First-principles data

C3Ta2Zr (space group P-3m1, No. 164), Sc_{Ta} center, substituted fraction x = 1/8
functional: rSCAN
density of states within about 0.4 eV of the Fermi level: 0.244 states/eV per atom

rock salt HfN (space group Fm-3m, No. 225), neutral Vac_{N} center, cell size N_atoms = 32
functional: PW91
density of states within about 0.4 eV of the Fermi level: 0.325 states/eV per atom

O2Ru (space group P42/mnm, No. 136), neutral C_{i} center, cell size N_atoms = 24
functional: DFT-PBEsol
density of states within about 0.4 eV of the Fermi level: 0.567 states/eV per atom

Ta (space group Im-3m, No. 229), Mn_{Ta} center, 3.12% Mn-doped
functional: DFT-PBE
density of states within about 0.4 eV of the Fermi level: 1.216 states/eV per atom

Cu3In2Li (space group P-3m1, No. 164)
functional: DFT (r2SCAN)
density of states within about 0.4 eV of the Fermi level: 0.359 states/eV per atom

Fe2PbS3 (space group Cmcm, No. 63)
functional: DFT-PBE
density of states within about 0.4 eV of the Fermi level: 0.762 states/eV per atom
spin polarisation near the Fermi level: -4.42 %
largest spin moment on one atom: 0.903 μB

Fe2MnNi9 (space group P4/mmm, No. 123), Li_{Ni} center (site 4 of 4), 5.56% Li-doped
functional: vdW-DF-C09
density of states within about 0.4 eV of the Fermi level: 0.834 states/eV per atom
spin polarisation near the Fermi level: -28.17 %
net spin moment of the cell: 27.59 μB
largest spin moment on one atom: 3.189 μB

Rh3W (space group P63/mmc, No. 194), neutral Vac_{W} center, 24-atom simulation cell, +1% equibiaxial strain parallel to (0001)
functional: AM05
density of states within about 0.4 eV of the Fermi level: 0.900 states/eV per atom